Simulation summary

When the reaction step from N(CH3)2* and HCOOH* to HN(CH3)2* and HCOO* on the W(110) facet is calculated with RPBE//rev-vdW-DF2, the reaction barrier referenced to the separately adsorbed reactants is 0.51 eV.

We ran BEEF-vdW on rescaled rev-vdW-DF2 geometries on C in place of one Si atom in the top plane of the Si-terminated PtSi(011) surface (axes b < a < c) (remark: the same calculation in rev-vdW-DF2 missed its lab check on pure metals; metastable, as the impurity lies lower away from the site) and found that its substitution energy E_subst with CH4 gas minus 2 H2 as the C source and solid Si as the Si sink is 4.66 eV and its E_seg (vs. equivalent site 5.1 Å deep, negative when this site is preferred) is -0.02 eV.

We ran PBEsol on HSE06 geometries on interstitial H (charge -1; 0.7 Å into the Si from the interface; nearest its centre are H at 0.0 Å, Si at 1.6 Å and Si at 2.7 Å) in a stack of Si4O5N2 on Si(001) (remark: atoms' shifts narrowly missed their lab check; one small model of the interface) and found that its defect-induced initial-state Si 2p core-level shift for one atom 1.6 Å from the defect center is -0.55 eV, its defect-induced Si 2p XPS binding energy shift in the initial-state approximation for the one atom of the lower-valued of 2 types located 2.7 Å from the center of the defect is -0.65 eV, its initial-state ΔBE(Si 2p) due to the defect (single atom, higher ΔBE of 2 site types 2.7 Å from defect center) is -0.55 eV, its defect-induced initial-state O 1s core-level shift for one atom 2.7 Å from the defect center is -0.32 eV, its defect-induced initial-state O 1s core-level shift for one atom 2.9 Å from the defect center is -0.39 eV and its defect-induced initial-state Si 2p core-level shift for one atom 2.9 Å from the defect center is -0.38 eV.

We ran r2SCAN on Ba at the C position in 4H-SiC (2b site, CN = 4 (Si), d_avg = 1.88 Å) (remark: the spin is unsure) and found that its μ_Ba in the PAW sphere at defect charge state q = +5 is 0.01 μ_B, its μ_Ba in the PAW sphere at defect charge state q = +3 is 0.01 μ_B, its μ_Ba in the PAW sphere at defect charge state q = +2 is 0.02 μ_B, its μ_Ba in the PAW sphere at defect charge state q = 0 is 0.03 μ_B and its μ_Ba in the PAW sphere at defect charge state q = -1 is 0.01 μ_B.